First-principles data

- free pair of neutral sulfur and cesium atoms, lowest-energy state found, zero impact parameter, as a function of c.m. collision energy: scalar-relativistic PBE0 (remark: not checked against measurements) minimum interatomic separation R_min in a collision at 1000 eV 0.585 angstrom, minimum interatomic separation R_min in a collision at 3000 eV 0.3934 angstrom
- single zirconium adatom on suspended monolayer SnS2 (1T polytype) without defects: RPBE on r²SCAN+rVV10 geometries (remark: not checked against measurements; assumes that the spin changes freely) through-sheet diffusion barrier from the deepest site 3.66 eV
- a-SiO2 functionalized with OH at 4.1 groups/nm², C atom (in a molecule with no bond to the surface; bonded to 2 H and 2 C; one of 2 alike) of intact adsorbed (benzene)(1,3-cyclohexadiene)ruthenium, adsorption density 0.69 nm⁻²: r²SCAN on r²SCAN+rVV10 geometries (remark: one small patch, and a learned potential made the glass; the surface is metastable, as it has a lower form) ground-state q_Bader(C) 0.14 e, net Bader charge of the core-ionized carbon atom, core-hole charge included -1.04 e, ΔN_Bader of the adsorbate (core-hole state minus ground state, overestimates charge transfer) 0.05, range (max − min) of C 1s shifts over like atoms in the initial-state approximation 0.10 eV
- hydroxylated α-Al2O3(0001), with 15.3 bridging OH per nm², band of the symmetric C-H stretch of CH3 bonded to Si (3 modes per cell) at the reacting site after the step O-H* + SiMe3Cl → O-SiMe3* + HCl, 1.4 nm² cell: rev-vdW-DF2 (remark: such values missed their lab check in r2SCAN+rVV10; the product may have lower forms) harmonic freq. (intensity-weighted avg.) 2924 cm⁻¹
- amorphous InGaZnO_x (In/Ga/Zn molar ratio 2/1/1), In atom (neighbours O at 2.07, 2.10, 2.15, 2.19 and 2.40 Å; nearest metal Zn at 3.31 Å; 3.0 Å from the defect) at interstitial H (charge +1; as a hydroxyl; nearest metals Zn at 2.3 Å, Zn at 2.3 Å, In at 2.6 Å, Ga at 2.8 Å and In at 3.0 Å): LAK ΔSCF on r²SCAN geometries (remark: not checked against measurements; a learned potential made the glass; without the cell's charged background, about 0.2 eV higher per unit of positive charge) indium 3d core-level binding energy minus its mean value in the film without defects 0.65 eV
- a-InGaZnO4 (cooled at 270 K/ps) with interstitial O, at a site where it rests at charge 0 as a peroxide ion, with O bonded to In at 2.16 Å, In at 2.19 Å, Zn at 2.37 Å, and O bonded to Zn at 1.96 Å, Zn at 2.06 Å: DFT-HSE06 (remark: a learned potential made the glass; not checked against measurements, and a related check on crystals missed; the RPA puts such levels lower in energy; one site in one model) (0/-2) transition level below the conduction band 0.89 eV
- O-precovered Ru(0001) (0.25 ML, hcp sites, 2×2), surface Ru atom (bonded to 9 Ru, and to C of the adsorbate; 1.2 Å below the adsorbate-free surface's top heavy atom) beside intact adsorbed thiophene, adsorption density 0.99 nm⁻²: PBEsol ΔSCF on r²SCAN+rVV10 geometries (remark: its lab check passed, but had no case like this; partly dissociated, with a bond stretched by over 18%; a bond of the surface opens) Ru 3d5/2 binding energy (referenced to the Fermi level, calibrated to one measured line) 279.62 eV, Ru 3d5/2 BE shift from the substrate signal -0.37 eV
- MFM capacitor at 0 V (ferroelectric: Pca21 ZrO2 (111), both electrodes: Cu (111)), thickness 6 cation planes, fcc-Cu strained in plane to the ferroelectric, atomically sharp interfaces, monodomain, polarization with respect to the cubic fluorite phase: PBEsol with a finer k-mesh on r²SCAN+rVV10 geometries (remark: the same calculation in r2SCAN+rVV10 missed its lab check; the electrode is strained by up to 5.3%; includes any change in the interface's bonding) electron barrier change ΔΦn upon polarization switching (away from the electrode minus toward it) 0.14 eV
- an O vacancy with added 2 F near the interface of amorphous Al2O3 on amorphous InGaZnO4, 2.0 Å into the amorphous Al2O3 from interface 1: HISS (remark: one site in one model; a lower structure may be missing; not checked against measurements) energy of reaction for passivation, atoms referenced to F2 molecules, Fermi energy at midgap of a-InGaZnO4 (negative = exothermic) -5.82 eV, energy change on passivating with 2 HF and liberating H2 (negative if exothermic), EF at mid-gap of amorphous InGaZnO4 0.26 eV
- interstitial H inside the layer of free-standing monolayer InSe: DFT-HSE06 (remark: such values missed their lab check) (+1/-1) transition level above the valence band 1.60 eV, (+1/-1) transition level below the conduction band 0.67 eV, ε(+1/-1) − E_vac -4.84 eV
- amorphous Si2N2O terminated with 1.7 NH2, 3.4 OH and 3.4 NH groups per nm², etch step (*NH)2(*O)SiF + HF(g) + H2O(g) → (*NH)2SiF2 + *OH + H2O(g) (HF breaking the Si-O back bond, with H2O as the proton's relay), reactant geometry at the Si center: r(Si-F) = 1.59 Å, r(Si-O) = 1.64 Å, r(Si-N) = 1.69, 1.71 Å, the 1.64 Å bond dissociates, in-plane cell area 1.18 nm²: transition-state theory on r²SCAN+rVV10 (remark: this method missed its lab check on barriers; a lower path may exist; its edge-sharing tetrahedra may be unusually reactive; one patch of a glass that a learned potential made; one site of one small amorphous model; the surface is metastable, as it has a lower form) log₁₀ of the surface reaction rate constant k (s⁻¹) from the adsorbed state at 25 °C -19.9, log₁₀ of the surface reaction rate constant k (s⁻¹) from the adsorbed state at 250 °C -6.4, log₁₀ of the surface reaction rate constant k (s⁻¹) from the adsorbed state at 600 °C 0.7
- nitrogen-on-oxygen substitutional defect in amorphous indium-gallium-zinc oxide (In:Ga:Zn molar ratio of 1:2:1), at the oxygen site bound to gallium at 1.82 and 1.87 Å and to indium at 2.08 Å before defect formation: DD-PBE0 (remark: a learned potential made the glass; not checked against measurements, and a related check on crystals missed; a single hole may be bound too weakly; one site in one model) (+1/0) donor level below the conduction band 2.16 eV, (0/-1) acceptor level below the conduction band 1.04 eV, (+1/0) donor level above the valence band 1.66 eV, (0/-1) acceptor level above the valence band 2.77 eV